First-principles data

At the LAK on r²SCAN geometries level, a Ga atom (bonded to 4 O; 2.82 Å from the defect) at an O vacancy holding two H (charge 0; as two H on metals; the missing O was bonded to 3 Ga; nearest metals Ga at 1.8 Å, Ga at 2.1 Å, Ga at 2.2 Å, Zn at 3.4 Å and Ga at 3.5 Å) in amorphous gallium zinc oxide with an atomic Ga:Zn ratio of 2:1 (remark: such values missed their lab check; a learned potential made the glass; the sign means little, as η is near 1) shows a quadrupole coupling C_Q of ⁷¹Ga of 5.3 MHz. At the r²SCAN with semicore states level, a Ga atom (bonded to 4 O at 1.82 to 1.89 Å) in amorphous indium gallium zinc oxide with an atomic ratio of In:Ga:Zn = 3:1:1 (pristine structure from quench run 7) (remark: such values missed their lab check; a learned potential made the glass; the sign means little, as η is near 1) shows a quadrupole coupling C_Q of ⁷¹Ga of -15.2 MHz. At the HSE06 on r²SCAN geometries level, a Ga atom (bonded to 5 O; 3.08 Å from the defect) at an O vacancy (charge +2; the missing O was bonded to 3 Ga; nearest metals Ga at 1.7 Å, Ga at 2.1 Å, Ga at 2.8 Å, Ga at 3.1 Å and Ga at 3.6 Å) in amorphous Ga2O3 (remark: such values missed their lab check; a learned potential made the glass; includes a lasting rearrangement of the glass) shows a quadrupole coupling C_Q of ⁷¹Ga of 23.6 MHz. At the HSE06 on r²SCAN geometries level, a Ga atom (bonded to 4 O; 3.24 Å from the defect) at interstitial H (charge +1; as a hydroxyl; nearest metals Ga at 2.4 Å, Ga at 2.4 Å, Ga at 2.7 Å, In at 3.1 Å and Ga at 3.1 Å) in amorphous indium gallium zinc oxide with an atomic ratio of In:Ga:Zn = 1:4:1 (remark: such values missed their lab check; a learned potential made the glass) shows a quadrupole coupling C_Q of ⁷¹Ga of -11.4 MHz. According to LAK on r²SCAN geometries, a Ga atom (bonded to 4 O; 3.69 Å from the defect) at an O vacancy holding one H (charge -1; as H on metal; the missing O was bonded to 2 In and 2 Ga; nearest metals Ga at 1.6 Å, Ga at 1.7 Å, In at 2.5 Å, In at 2.9 Å and In at 3.5 Å) in amorphous indium gallium zinc oxide with an atomic ratio of In:Ga:Zn = 3:2:1 (remark: such values missed their lab check; a learned potential made the glass; metals trap two of the electrons, and in HSE06 such forms are almost never as stable as charge +1; includes a lasting rearrangement of the glass) has a quadrupole coupling C_Q of ⁷¹Ga of 19.1 MHz. According to r2SCAN, a Ga atom (bonded to 4 O; 2.92 Å from the defect) at interstitial H (charge -1; as a hydroxyl; nearest metals Zn at 2.5 Å, Zn at 2.6 Å, In at 2.8 Å, Ga at 2.9 Å and Zn at 3.1 Å) in amorphous InGaZnO4 with a low mass density of 5.24 g cm⁻³ (remark: such values missed their lab check; a learned potential made the glass; the structure isn't a minimum in HSE06; metals trap two of the electrons, and in HSE06 such forms are almost never as stable as charge +1) has a quadrupole coupling C_Q of ⁷¹Ga of 25.0 MHz and a field-gradient asymmetry η of 0.33. According to HSE06 on r²SCAN geometries, a Ga atom (bonded to 4 O; 2.57 Å from the defect) at interstitial H (charge -1; as a hydroxyl; nearest metals Ga at 2.4 Å, Ga at 2.5 Å, Ga at 2.6 Å, Ga at 2.6 Å and Ga at 2.9 Å) in amorphous gallium zinc oxide with an atomic Ga:Zn ratio of 5:1 (remark: such values missed their lab check; a learned potential made the glass; metals trap two of the electrons; includes a lasting rearrangement of the glass) has a quadrupole coupling C_Q of ⁷¹Ga of 13.5 MHz. According to r²SCAN with semicore states, a Ga atom (bonded to 4 O at 1.80 to 1.86 Å) in amorphous indium gallium zinc oxide with an atomic ratio of In:Ga:Zn = 2:1:2 (pristine structure from quench run 6) (remark: such values missed their lab check; a learned potential made the glass) has a quadrupole coupling C_Q of ⁷¹Ga of -17.2 MHz. According to LAK on r²SCAN geometries, a Ga atom (bonded to 4 O; 2.37 Å from the defect) at interstitial H (charge -1; as a hydroxyl; nearest metals Ga at 2.4 Å, In at 2.6 Å, Ga at 2.7 Å, Ga at 2.9 Å and Ga at 2.9 Å) in amorphous indium gallium oxide with an atomic In:Ga ratio of 1:5 (remark: such values missed their lab check; a learned potential made the glass; metals trap two of the electrons, and in HSE06 such forms are almost never as stable as charge +1) has a quadrupole coupling C_Q of ⁷¹Ga of 14.1 MHz. According to HSE06 on r²SCAN geometries, a Ga atom (bonded to 4 O; 3.52 Å from the defect) at an O vacancy holding one H (charge -1; as H on metal; the missing O was bonded to 1 In and 2 Ga; nearest metals In at 1.5 Å, Ga at 2.1 Å, Ga at 2.1 Å, In at 3.2 Å and Ga at 3.4 Å) in amorphous indium gallium oxide with an atomic In:Ga ratio of 2:1 (remark: such values missed their lab check; a learned potential made the glass; the structure isn't a minimum in HSE06; it may ionize in a larger cell; metals trap two of the electrons, and in HSE06 such forms are almost never as stable as charge +1; the sign means little, as η is near 1) has a quadrupole coupling C_Q of ⁷¹Ga of -22.4 MHz. At the r²SCAN with semicore states level, a Ga atom (bonded to 4 O at 1.84 to 1.99 Å) in amorphous In-Ga oxide (In:Ga = 1:2) (defect-free, quenched sample 7) (remark: such values missed their lab check; a learned potential made the glass) shows a quadrupole coupling C_Q of ⁷¹Ga of 27.5 MHz. According to LAK on r²SCAN geometries, a Ga atom (bonded to 4 O; 3.89 Å from the defect) at an O vacancy holding two H (charge 0; as two H on metals; the missing O was bonded to 1 Ga and 3 Zn; nearest metals Ga at 1.7 Å, Zn at 2.2 Å, Zn at 2.4 Å, Zn at 2.5 Å and Zn at 3.3 Å) in amorphous gallium zinc oxide with an atomic Ga:Zn ratio of 1:2 (remark: such values missed their lab check; a learned potential made the glass; includes a lasting rearrangement of the glass) has a quadrupole coupling C_Q of ⁷¹Ga of 14.8 MHz.